First-principles data

VMo2 in P-3m1 by RPA@r²SCAN → energy relative to the I4/mmm structure -28.95 meV/atom
GaSe in F-43m by PET-OMat-S (machine-learned potential) → energy relative to the I4/mmm structure 138.2 meV/atom